Calculated properties

compound  space group  case  functional  remark  ΔE$_{f}$ [eV per atom]
MgCd$_{3}$Zn$_{2}$O$_{6}$  P3m1, no. 156  P3m1 site ordering, fraction of unlike pairs = 12%  PBE+D4  doubtful: it includes the strain energy of another functional's geometry  -1.42
Sc6InN7  R-3m  -  DFT-PBEsol  -  -1.77